We ran DFT (r2SCAN) on TiPtSi [F-43m] (at 4 GPa) and found that its lowest zone-center optical phonon frequency (negative if imaginary) is 267.4 1/cm, its lattice thermal conductivity at 300 K, averaged over x, y and z is 34.06 W/m·K and its κ_l,avg (300 K, no isotope scattering) is 35.75 W/m·K.

When monoclinic BaLaCl₅ [C2/c] is calculated with GW (G0W0 from HSE06), the theoretical E_gap is 6.95 eV.

When hexagonal ZrNbTiN₃ [P6₃22] is calculated with DFT (r2SCAN), the E_form is -1.40 eV atom⁻¹.

When tetragonal TaCo₃Zn₂ [P4/mmm] is calculated with DFT (r2SCAN) (remark: doubtful), the volume per atom is 12.8 Å³/atom.

When tetragonal BaCdCu₂Zn [I-4m2] is calculated with BEEF-vdW, the density of electronic states g(E) within roughly 0.2 eV on either side of the Fermi level is 0.476 states/eV per atom.

We ran DFT (PBEsol) on tetragonal Y₂VPO₈ [I-4m2] and found that its average electron effective mass is 1.76 m0.

When tetragonal CoAlRuCu [I4/mmm] is calculated with PET-OMat-S (machine-learned potential), the Voigt–Reuss–Hill shear modulus is 54.56 GPa, the Young's modulus (Voigt–Reuss–Hill average) is 146.6 GPa, the maximum zone-centre phonon frequency ω_max of the modelled cell is 334.1 1/cm and the Poisson's ratio (Hill) is 0.344.

When Rb2CN2 [C2/m] is calculated with DFT (r2SCAN), the volume per atom is 20.7 Å³/atom.

When TaZnAl2 [P4/mmm] is calculated with DFT (PBEsol), the direction-averaged resistivity scaling figure of merit (ρ_0λ) is 10.20 10⁻¹⁶ Ω m², the in-plane ρ_0 × λ (⊥ c) is 10.07 10⁻¹⁶ Ω m², the ρ × λ parallel to the c axis is 10.47 10⁻¹⁶ Ω m², the Poisson's ratio (Hill) is 0.258, the v_L (polycrystal) is 5.431 km s⁻¹ and the isotropic aggregate V_S is 3.102 km s⁻¹.

When NH4I [Imm2] is calculated with hybrid DFT (HSE06) (remark: doubtful: the pseudopotential, basis or grid may have caused an error), the theoretical direct gap E_g,dir is 8.057 eV.

When monoclinic Pd₂InF₈ [C2/m] (+1% uniaxial strain parallel to [010]) is calculated with DFT (r2SCAN), the unit-cell parameter a is 8.975 angstrom, the unit cell dimension b is 6.929 angstrom, the c-axis length is 4.926 angstrom, the D_calc is 5.289 g/cc, the average nearest-neighbour interatomic distance is 1.972 angstrom and the shortest In nearest-neighbour distance is 2.063 angstrom.

When monoclinic LiS₈ [C2] is calculated with hybrid DFT (HSE06), the density of electronic states g(E) within roughly 0.2 eV on either side of the Fermi level is 0.210 states/eV per atom.

In experiments on PtS (tetragonal, B17, P42/mmc), the optical gap is 0.8 eV (polycrystal). When tetragonal PtS [P4₂/m] is calculated with hybrid DFT (HSE06), the theoretical direct gap E_g,dir is 1.380 eV.

When cubic Ba₂RuTlO₆ [Fm-3m] (lattice fixed to that of Ba₂RuAlO₆) is calculated with hybrid DFT (HSE06), the net magnetic moment μ is 0.30 μ_B/atom.

When tetragonal MgAlGaSnAs₄ [I-4] (at 3 GPa) is calculated with HISS, the lowest zone-center optical phonon frequency (negative if imaginary) is 77.41 1/cm.

We ran PBEsol+DMFT on orthorhombic Ba₄Pd₂CuAuP₄ [Imm2] and found that its largest long-lived d-shell local moment in the paramagnetic state is 0.015 μ_B, its largest equal-time local magnetic moment of any d shell is 0.635 μ_B and its quasi-particle mass in units of the bare band mass is 1.008.